First-principles data

We ran r²SCAN+SOC on PdBiAs (palladium bismuth arsenide) [P2_13] and found that its N(E) within ~0.4 eV of E_F is 0.385 states/eV per atom.

We ran r²SCAN on neutral antisite Te on the P sublattice (Te_{P}) in La6GeP2Te3 [P-1] (supercell size: 36 atoms) (remark: doubtful: the average over energy may be far from the value at the Fermi level itself, and can even change the other way) and found that its N(E) within ~0.4 eV of E_F is 0.383 states/eV per atom.

We ran HSE on a neutral N-on-C antisite (site 1 of 2) in Ti2CN [P-1] (24-atom cell) and found that its N(E) within ~0.4 eV of E_F is 0.271 states/eV per atom.

We ran r²SCAN+SOC on a neutral S vacancy in Zr4P3S [R-3m] (32-atom cell) and found that its N(E) within ~0.4 eV of E_F is 0.469 states/eV per atom.

We ran HISS on neutral antisite Hf on the Ta sublattice (Hf_{Ta}) (site 3 of 3) in HfTa3Nb2N6 (hafnium tantalum niobium nitride) [P3m1] (supercell size: 48 atoms) and found that its N(E) within ~0.4 eV of E_F is 0.131 states/eV per atom.

When CuIrPt2Ni4Al8 [C2/m] is calculated with GGA-PBEsol, the N(E) within ~0.4 eV of E_F is 0.409 states/eV per atom and the mixing energy relative to IrPtNi2Al4 and CuPtNi2Al4 in the R-3m structure is 1.343 meV/atom.

When Bi substituting for Ta in HfZrTaS6 [P3m1] (1 in 4) is calculated with HSE, the N(E) within ~0.4 eV of E_F is 0.149 states/eV per atom.

We ran GGA-PBEsol on a neutral vacancy on the Sc sublattice (V_{Sc}) (13-fold site) in Sc3Pd2Ge4 (scandium palladium germanide) [C2/m] (supercell size: 27 atoms) and found that its N(E) within ~0.4 eV of E_F is 0.490 states/eV per atom.

We ran LDA on As incorporated on the Sn sublattice (As_{Sn}) (next to 2 Ge, 1 Si and 1 Sn) in ordered Sn0.375Ge0.375Si0.25 [Pm] (1 out of 12) and found that its N(E) within ~0.4 eV of E_F is 0.159 states/eV per atom.

We ran mBEEF on Ti incorporated on the W sublattice (Ti_{W}) in β-tungsten monoboride (1 out of 14) and found that its N(E) within ~0.4 eV of E_F is 0.363 states/eV per atom.

We ran r²SCAN+SOC on Pb incorporated on the Sn sublattice (Pb_{Sn}) in Ca-La-Pt-Sn compound CaLaPt4Sn2 [P-6m2] (1 out of 8) and found that its N(E) within ~0.4 eV of E_F is 0.483 states/eV per atom.

We ran LDA on Pb incorporated on the Ge sublattice (Pb_{Ge}) (site 1 of 2) in Pd2Ge (palladium germanide) [P31m] (1 out of 9) and found that its N(E) within ~0.4 eV of E_F is 0.249 states/eV per atom.

We ran r²SCAN on neutral antisite B on the Ru sublattice (B_{Ru}) in Mg3Ru3Ga2B (magnesium ruthenium gallium boride) [P-62m] (supercell size: 27 atoms) and found that its N(E) within ~0.4 eV of E_F is 0.324 states/eV per atom.

When the Ca-Ag-Ga compound CaAg2Ga2 [P4/nmm] is calculated with LDA, the N(E) within ~0.4 eV of E_F is 0.445 states/eV per atom.

We ran HSE on HfTi4NbN6 (hafnium titanium niobium nitride) [P3m1] and found that its N(E) within ~0.4 eV of E_F is 0.332 states/eV per atom.

We ran r²SCAN on Br incorporated on the Te sublattice (Br_{Te}) in Ca3NTe [R-3m] (1 out of 7) and found that its N(E) within ~0.4 eV of E_F is 0.361 states/eV per atom.